First-principles data

- diamond cubic Si [Fd-3m], Zn on Si's site, charge -1, spin 1/2, about Cs symmetry, nucleus: Si with 4 Si at 2.36 Å, 5.94 Å from the atom with the most spin, mean of 2 alike: hybrid DFT (HSE06) (remark: the isotropic part lacks core polarization) smallest-magnitude principal value of the ²⁹Si hyperfine tensor -8.43 MHz, intermediate-magnitude principal value of the ²⁹Si hyperfine tensor -8.91 MHz, ²⁹Si principal hyperfine coupling constant of largest magnitude -21.4 MHz